formula  symmetry  system  method  BSE absorption cross-section at the first N K-edge peak [Mb]
zinc nitrate  No. 148  -  the Bethe-Salpeter equation for an X-ray absorption spectrum (on r2SCAN's bands)  7.24
ZnN2O2F4  No. 12  -  the Bethe-Salpeter equation for an X-ray absorption spectrum (on r2SCAN's bands)  16.55
Al5O6(NO2)(OH)2  No. 2  element: N  the Bethe-Salpeter equation for an X-ray absorption spectrum (on r2SCAN's bands)  7.39
(NF3)(CF4)  No. 7  -  the Bethe-Salpeter equation for an X-ray absorption spectrum (on r2SCAN's bands)  24.47
ZnAlNOF6  No. 74  -  the Bethe-Salpeter equation for an X-ray absorption spectrum (on r2SCAN's bands)  17
ordered In0.25Ga0.75N  No. 215  -  the Bethe-Salpeter equation for an X-ray absorption spectrum (on r2SCAN's bands)  2.51
(H3O)NO3  Pna21  -  the Bethe-Salpeter equation for an X-ray absorption spectrum (on r2SCAN's bands)  7.32
C3H5NS2  No. 2  -  the Bethe-Salpeter equation for an X-ray absorption spectrum (on r2SCAN's bands)  2.61
CaAl3(NO2)F12  R-3m  -  the Bethe-Salpeter equation for an X-ray absorption spectrum (on r2SCAN's bands)  15.47